First-principles data

* tetragonal Mn₂Ga₃ intermetallic (P4/m, tetragonal): PBEsol+DMFT at 600 K with a fixed double counting, paramagnetic paramagnet's gap by DMFT 0.0 eV, largest instantaneous local moment along one axis by DMFT 3.16 μB, paramagnet's largest lasting local moment along one axis by DMFT 2.80 μB
* tetragonal tantalum chromium boride (Ta₂CrB₂) (P4/mbm, tetragonal), (310) surface, spin polarization neglected: DFT-PBEsol surface energy 4.0 J/m2
* LaPt2Si2 (P4/nmm): DFT-r2SCAN shear modulus 57 GPa, Young's modulus 151 GPa
* cubic platinum silicide (Pt₃Si) (Pm3̄m, cubic): the RPA on formation and cohesion (on r2SCAN's orbitals) cohesive energy by the RPA 5.60 eV per atom, formation energy by the RPA -0.301 eV per atom [measured: Pt3Si (phase not stated): formation enthalpy -210.9 kJ/mol, or -0.5464 eV/atom]
* rhombohedral yttrium oxide (Y₃O) (R3̄c, rhombohedral): DFT-r2SCAN shear modulus 35 GPa, Young's modulus 90 GPa
* BeGeAsP (Cc): DFT-r2SCAN bulk modulus 84 GPa
* Ti8O13 (C2/m): r2SCAN, harmonic lowest optical phonon at Γ (negative if imaginary) by r2SCAN 87 cm⁻¹, highest phonon at Γ without the LO shift by r2SCAN 632 cm⁻¹, lowest phonon among the waves that double the cell (negative if imaginary) by r2SCAN 52 cm⁻¹, most imaginary phonon (negative, or 0 if there is none) by r2SCAN 0 cm⁻¹, top of the phonon spectrum by r2SCAN 672 cm⁻¹, mean phonon frequency by r2SCAN 370 cm⁻¹
* cubic perovskite strontium metasilicate: derived from diffusion Monte Carlo on cohesion (with LDA's fixed nodes) and from the RPA on formation and cohesion (on r2SCAN's orbitals) shortfall of the RPA's cohesive energy 0.25 eV per atom